Simulation summary

Q: What does AM05 give for Ti₅In [Cmmm] (+1.5% uniaxial strain along [010])?
A: The density of states within about 0.2 eV of the Fermi level is 1.375 states/eV per atom.

Q: What does WC give for HfZr₄In [P4/mmm]?
A: The density of states within about 0.2 eV of the Fermi level is 1.144 states/eV per atom.

Task: estimate the r²SCAN result for PbSn₂ZnTe₄ [P4mm] (at 6 GPa).
Answer: density of states within about 0.2 eV of the Fermi level 0.197 states/eV per atom

Q: What does r²SCAN give for VRe [Imma]?
A: The density of states within about 0.2 eV of the Fermi level is 0.490 states/eV per atom and the mean Fermi velocity is 5.891 10⁵ m/s.